r2SCAN+rVV10 gives SiF4 adsorbate on the clean (0001) surface of ruthenium (coverage 0.99 per nm², intact) an adsorbate net charge from Bader analysis of -0.09 e and a work function change upon adsorption of -0.20 eV.